Calculated properties

When H_O in a-InSnO (In:Sn = 5:1) (mean value over the sites) is calculated with DFT-r2SCAN (remark: a learned potential made the glass; not checked against measurements; leaves out levels buried in the valence band, so may be too shallow; some of its traps are shallow in r2SCAN, and may ionise in a larger cell), the filled Kohn-Sham defect level relative to the conduction band minimum, charge -1 is -0.02 eV.